Computed values

formula  system  method  remark  result
the gas-phase reaction MoO2(acac)2 + H2 → MoO2H(acac) + Hacac  acac: acetylacetonato  transition-state theory on CCSD(T)//PBE0-D3(BJ)  not checked against measurements  log10 of the rate per molecule in s⁻¹ at a co-reactant partial pressure of 100 Pa and 200 °C -12.1; log10 of the rate per molecule in s⁻¹ at a co-reactant partial pressure of 100 Pa and 300 °C -9.2; log10 of the rate per molecule in s⁻¹ at a co-reactant partial pressure of 100 Pa and 400 °C -7.2
atomic hydrogen adsorbed on ruthenium (0001) with silicon preadsorbed at 11.8 atoms/nm²  supercell area of 1.02 nm²  rev-vdW-DF2  the surface itself rearranges; the layer rearranges into a lower form than its reference  net charge of the adsorbed species by Bader analysis -0.63 e; work-function difference between the surface with and without the adsorbate -0.08 eV; highest harmonic wavenumber of the adsorbate 2075 1/cm
pristine (-111) facet of monoclinic-phase HfO₂  ordered monolayer of the thiol C6H5F9S (R-SH → RS* + H*, R = 1H,1H,2H,2H-perfluorohexyl, H* on a surface anion), 1-molecule cell, 2.29 molecules/nm²  rev-vdW-DF2  this kind of calculation missed its lab check; such changes were mostly too negative  coating-induced work function change Δφ from the vacuum level shift under flat-band conditions -0.53 eV
the Σ53 (720)[001] symmetric tilt grain boundary in fcc Rh  -  r²SCAN  -  closest Rh-Rh approach 2.39 Å
wurtzite GaN with substitutional Be on 18.8% of cations, charge-compensated by N vacancies on 6.25% of the N sublattice  zero stress, one Ga₃₉Be₉N₄₅ special quasirandom structure (SQS), single-domain  r²SCAN  not checked against measurements  elastic stiffness coefficient c11 (Voigt notation) 313 GPa; elastic stiffness coefficient c12 (Voigt notation) 118 GPa; elastic stiffness coefficient c13 (Voigt notation) 89 GPa; elastic stiffness coefficient c33 (Voigt notation) 347 GPa; elastic stiffness coefficient c44 (Voigt notation) 84 GPa
Ga₂O₃ in the amorphous state  O atom (bonded to 3 Ga; 3.18 Å from the defect) at an O vacancy (charge 0; the missing O was bonded to 3 Ga; nearest metals Ga at 1.7 Å, Ga at 1.9 Å, Ga at 3.1 Å, Ga at 3.2 Å and Ga at 3.7 Å)  r²SCAN  such values missed their lab check; a learned potential made the glass; includes a lasting rearrangement of the glass  ¹⁷O quadrupole coupling C_Q (eQV_zz/h) 5.33 MHz; η (EFG) 0.87
elementary step MoI₄* + SiH₃* → MoI₃* + SiH₃I* on Si-terminated tetragonal MoSi₂(112)  -  RPBE//rev-vdW-DF2  a lower path, on which other bonds change too, may exist; no saddle, as the path falls straight to the products; further bonds break past the saddle  activation energy along the proposed path, from separately adsorbed reactants 0.61 eV
La₂Si₂O₇ in the amorphous state  reaction La-O + H2O → La-OH + H-O of one molecule with one La-O bond, one scissile bond of 2.16 Å selected for a low-lying transition state, with 6 O around the target La and 3 La around the leaving O, whose other bonds are at 127° and 138° to it  rev-vdW-DF2 on r²SCAN+rVV10 geometries  barely checked against measurements; a learned potential made the glass; probably about 0.2 eV too low, to judge by coupled cluster on molecules; the search is unsure in glasses with a metal; the attacked bond doesn't fully break; a higher saddle may lie on the way  transition state energy ETS (referenced to the free gas and pristine glass) -0.60 eV
non-crystalline In–Ga–Zn oxide with [In]:[Ga]:[Zn] = 1:2:1  O vacancy (charge +1; the missing O was bonded to 1 In, 1 Ga and 1 Zn; nearest metals Ga at 1.9 Å, Zn at 2.0 Å, In at 2.6 Å, In at 3.1 Å and Ga at 3.4 Å)  HSE  not checked against measurements; a learned potential made the glass  energy with respect to the mean of the two adjacent charge states (positive means this state is never stable) 0.29 eV
InGaZnO₄ in the amorphous state  O atom (bonded to 2 Ga and 1 Zn; 2.60 Å from the defect) at an O vacancy holding one H (charge -1; as H on metal; the missing O was bonded to 1 In, 2 Ga and 1 Zn; nearest metals Ga at 1.8 Å, Ga at 2.1 Å, In at 2.3 Å, Zn at 2.4 Å and In at 3.7 Å)  LAK on r²SCAN geometries  such values missed their lab check; a learned potential made the glass; metals trap two of the electrons, and in HSE06 such forms are almost never as stable as charge +1  ¹⁷O quadrupole coupling C_Q (eQV_zz/h) 5.31 MHz
N substituting for O in a stack of orthorhombic Hf₀.₅Zr₀.₅O₂ sandwiched between TiN(111) electrodes  at interface 2, 1.4 Å away from the last atomic plane of the electrode, bonded to 2×Hf and 3×Ti, 6.3×10¹³ cm⁻²  HSE  one site in one model; run without spin  ΔN_Bader of the electrode due to the defect (positive for electrons gained) -0.18; net Bader charge of the N atom -1.88 e
a-Al₂O₃ (7.2 OH/nm²)  reaction ethanedithiol → C2H5S2* + H* (by S-H scission; ethanedithiol = 1,2-ethanedithiol), surface cell area 1.11 nm²  optB88-vdW//r²SCAN+rVV10  r2SCAN+rVV10 missed its lab check on barriers; one patch of a glass that a learned potential made; the slab has a lower form  activation barrier relative to the adsorbed state 0.72 eV; ΔE‡ relative to the separated reactants -0.39 eV